Simulation summary

## TlCu3Se2 (space group C2/m), +3% biaxial strain in the (001) plane, other dimensions held
PET-MAD-S 1.6 (machine-learned potential) results
energy relative to the unstrained cell: 9.478 meV/atom
mean in-plane stress, positive in tension: 2.297 GPa

## HfMn2Ni9 (space group P4/mmm), +0.75% uniaxial strain along [100]
PET-OMat-S (machine-learned potential) results
energy relative to the unstrained cell: 0.297 meV/atom
uniaxial stress, positive in tension: 1.108 GPa

## NbHf2AlO8 (space group I-4m2, tetragonal), (001)-plane biaxial strain: -2.4%, cell clamped out of plane
AM05 results
energy relative to the unstrained cell: 22.52 meV/atom
mean in-plane stress, positive in tension: -12.41 GPa

## AlZn2Au4 (space group I4/mmm, tetragonal), +2.4% equibiaxial strain in (001)
r2SCAN results
remark: doubtful
energy relative to the unstrained cell: 3.533 meV/atom